First-principles data

| formula | symmetry | method | result |
|---|---|---|---|
| SrPtSb2 | P21/m | r2SCAN+rVV10 | resistivity times mean free path along worst axis 49.9 ×10⁻¹⁶ Ω m² |
| TaNb2Ru | P4/mmm | r²SCAN | resistivity times mean free path along worst axis 16.1 ×10⁻¹⁶ Ω m² |
| La4RhPd3 | Pmm2, orthorhombic | r²SCAN | resistivity times mean free path along worst axis 22.8 ×10⁻¹⁶ Ω m² |
| La4Rh2Au | I-42d | r²SCAN | resistivity times mean free path along worst axis 33.7 ×10⁻¹⁶ Ω m² |
| Ti4GeSb7 | Pm, monoclinic | r²SCAN | resistivity times mean free path along worst axis 154 ×10⁻¹⁶ Ω m² |
| Na3Pu3SnS8 | R-3m | r²SCAN | resistivity times mean free path along worst axis 980 ×10⁻¹⁶ Ω m²; spin polarisation of current 7 % |
| Zr4Ti2In3N3 | C2/c | r²SCAN | resistivity times mean free path along worst axis 23.8 ×10⁻¹⁶ Ω m² |
| YPtGa2Al4 | P4/mmm | r²SCAN | resistivity times mean free path along worst axis 23.3 ×10⁻¹⁶ Ω m² |
| Ca5Pd2Ag | I4/mcm, tetragonal | r²SCAN | resistivity times mean free path along worst axis 24.3 ×10⁻¹⁶ Ω m² |
| Am6ReO12 | R-3, rhombohedral | r²SCAN | resistivity times mean free path along worst axis 133 ×10⁻¹⁶ Ω m²; spin polarisation of current 100 % |
| Pd8Ag2Bi | C2/m, monoclinic | r²SCAN | resistivity times mean free path along worst axis 22.9 ×10⁻¹⁶ Ω m² |
| Zr7Rh2Pt2 | Imm2 | r²SCAN | resistivity times mean free path along worst axis 41.9 ×10⁻¹⁶ Ω m² |
| Pt4B | P4/nmm, tetragonal | r²SCAN | resistivity times mean free path along worst axis 19.9 ×10⁻¹⁶ Ω m² |
| Hf4Fe3Ni | Pmmm | r²SCAN | resistivity times mean free path along worst axis 16.4 ×10⁻¹⁶ Ω m²; spin polarisation of current 36 % |
| KBaBiPoO6 | P21/m, monoclinic | r²SCAN | resistivity times mean free path along worst axis 114 ×10⁻¹⁶ Ω m² |
| La2Pd5Au5 | Pmmm, orthorhombic | r²SCAN | resistivity times mean free path along worst axis 22.2 ×10⁻¹⁶ Ω m² |
| BaMg2Ni9 | R-3m | r²SCAN | resistivity times mean free path along worst axis 20.5 ×10⁻¹⁶ Ω m²; spin polarisation of current 24 % |
| Zr9W4B | P63/mmc, hexagonal | r²SCAN | resistivity times mean free path along worst axis 40.3 ×10⁻¹⁶ Ω m² |
| GdY2Mg3Pd2Ag | Amm2 | r²SCAN | resistivity times mean free path along worst axis 33.5 ×10⁻¹⁶ Ω m² |
| Sc3CuS | Cmcm, orthorhombic | r²SCAN | resistivity times mean free path along worst axis 36.6 ×10⁻¹⁶ Ω m² |
| V4GeC2Sb | P-6m2 | r²SCAN | resistivity times mean free path along worst axis 19.2 ×10⁻¹⁶ Ω m²; spin polarisation of current -19 % |
| Y2RuZn4 | P4/nmm, tetragonal | r²SCAN | resistivity times mean free path along worst axis 63.9 ×10⁻¹⁶ Ω m² |
| Ta3Mn3C | I41md, tetragonal | r²SCAN | resistivity times mean free path along worst axis 71.7 ×10⁻¹⁶ Ω m²; spin polarisation of current 2 % |
| BaPtSn2Si | I4mm, tetragonal | r²SCAN | resistivity times mean free path along worst axis 22.8 ×10⁻¹⁶ Ω m² |